{"formula": "(101) surface of α-cristobalite SiO2 with a single-silanol density of 4.9 nm⁻²", "case": "As atom (in a molecule with no bond to the surface; bonded to 3 C) of intact adsorbed AsEt3, coverage 0.61 per nm²", "xc": "r²SCAN ΔSCF on r²SCAN+rVV10 geometries", "remark": "its lab check passed, but had no case like this; its calibration, in a metal, may not carry over", "BE(As 3d5/2) relative to E_vac of the surface prior to adsorption (single-line experimental calibration) [eV]": 47.27}
{"formula": "clean In0.5Ga0.5As(110) surface", "case": "surface As atom (bonded to Ga and In, and to N of the adsorbate; 1.2 Å above the adsorbate-free surface's top heavy atom) beside reacted NF3 (split into F2N (on As) and F (on Ga and In)), coverage 0.69 per nm²", "xc": "HSE06 ΔSCF on r²SCAN+rVV10 geometries", "remark": "its lab check passed, but had no case like this; the alloy is an ordered stand-in; its calibration, in a metal, may not carry over; other products may be lower", "BE(As 3d5/2) relative to E_vac of the surface prior to adsorption (single-line experimental calibration) [eV]": 46.15}
{"formula": "clean GaAs(110) surface", "case": "surface As atom (bonded to 2 Ga, and to O of the adsorbate; 0.2 Å above the adsorbate-free surface's top heavy atom) beside adsorbed atomic O, coverage 0.74 per nm²", "xc": "r²SCAN ΔSCF on r²SCAN+rVV10 geometries", "remark": "its lab check passed, but had no case like this; its calibration, in a metal, may not carry over; a bond of the surface opens", "BE(As 3d5/2) relative to E_vac of the surface prior to adsorption (single-line experimental calibration) [eV]": 46.25}
{"formula": "adsorbate-free β-Si3N4(0001)", "case": "As atom (in AsH; bonded to H, and to N and Si of the surface) of reacted AsH3 (split into AsH (on N and Si), H (on Si) and H (on N)), coverage 0.67 per nm²", "xc": "PBEsol ΔSCF on r²SCAN+rVV10 geometries", "remark": "its lab check passed, but had no case like this; the surface is metastable, as it has a lower form; its calibration, in a metal, may not carry over; other products may be lower", "BE(As 3d5/2) relative to E_vac of the surface prior to adsorption (single-line experimental calibration) [eV]": 47.71}